| crystal | symmetry | system | functional | remark | result |
|---|---|---|---|---|---|
| NbV2 | No. 194 | Mo_V center (6-fold site), 12.5% Mo | WC | - | DOS within ~0.4 eV of EF 0.894 states/eV per atom |
| UIr2Ge2 | I4/mmm | Pt substituting for Ir, 1 in 10 | DFT (LDA) | not the ground state | DOS within ~0.4 eV of EF 1.599 states/eV per atom; DOS spin polarization near EF 63.33 %; total spin magnetic moment of the cell 10.75 Bohr magnetons; maximum site-projected spin moment 1.898 Bohr magnetons |
| SrCa11 | No. 123 | Y_Ca center (site 3 of 5), 1 in 22 | DFT-PBEsol | - | DOS within ~0.4 eV of EF 1.268 states/eV per atom |
| ordered PtSe1.6Te0.4 | No. 164 | - | TM | - | DOS within ~0.4 eV of EF 0.303 states/eV per atom |
| La8GeSe7 | No. 139 | P_Se center (site 2 of 2), 1 in 14 | DFT (LDA) | - | DOS within ~0.4 eV of EF 0.456 states/eV per atom |
| Y5Ru2Ga | No. 69 | Zn_Ga center, 1 in 4 | DFT (r2SCAN) | - | DOS within ~0.4 eV of EF 0.704 states/eV per atom |
| Ba2Rh3PdSb4 | No. 115 | - | rMS-RPBEl | - | DOS within ~0.4 eV of EF 0.624 states/eV per atom |
| Y2Pt3AlSi4 | P-4m2 | Sc substituting for Y, 1 in 8 | HSE12s | - | DOS within ~0.4 eV of EF 0.228 states/eV per atom |
| BaMgAu | No. 157 | Mg_Ba^× center, 27-atom cell | DFT-PBEsol | - | DOS within ~0.4 eV of EF 0.629 states/eV per atom |
| AlB2-type TaB2 | No. 191 | Te_B center, 1 in 16 | DFT-PBEsol | - | DOS within ~0.4 eV of EF 0.363 states/eV per atom |
| TaNb2MoC2 | No. 156 | B_C center (next to 6 Nb), 1 in 8 | hybrid DFT (HSE06) | - | DOS within ~0.4 eV of EF 0.259 states/eV per atom |
| YMn6Sn6 | No. 191 | Ti_Mn center, 1 in 18 | DFT-PBEsol | doubtful | DOS within ~0.4 eV of EF 0.606 states/eV per atom; DOS spin polarization near EF -9.60 %; total spin magnetic moment of the cell 34.84 Bohr magnetons; maximum site-projected spin moment 2.470 Bohr magnetons |
| CaYSe2 | No. 123 | S_Se center (next to 4 Ca and 2 Y), 25% S | rMS-RPBEl | - | DOS within ~0.4 eV of EF 0.298 states/eV per atom |
| Ti4ZnAl11 | No. 99 | Cd_Al center (site 4 of 7), 4.55% Cd | DFT (r2SCAN) | - | DOS within ~0.4 eV of EF 0.375 states/eV per atom |
| infinite-layer CaCuO2 | - | Ag_Ca center, 1 in 8 | DFT-PBEsol | - | DOS within ~0.4 eV of EF 0.333 states/eV per atom |
| ordered Ta1.5Nb0.5VC3 | No. 156 | Vac_C^× center (site 6 of 6), 48-atom cell | rev-vdW-DF2 | - | DOS within ~0.4 eV of EF 0.398 states/eV per atom |